bare monoclinic HfO2(-111), C atom (bonded to H, 2 C and Ru; one of 7 alike) of intact adsorbed Ru(EtCp)2, coverage 0.76 per nm²
functional: r2SCAN ΔSCF on r2SCAN+rVV10 geometries
remark: not checked against measurements
core-level C 1s binding-energy shift (relative to C bonded to H, 2 C and Ru in gaseous Ru(EtCp)2, a mean over 7 such atoms): 0.19 eV
initial-state part of the C 1s shift (relative to C bonded to H, 2 C and Ru in gaseous Ru(EtCp)2, a mean over 7 such atoms): 1.01 eV
final-state (screening) part of the C 1s shift (relative to C bonded to H, 2 C and Ru in gaseous Ru(EtCp)2, a mean over 7 such atoms): -0.82 eV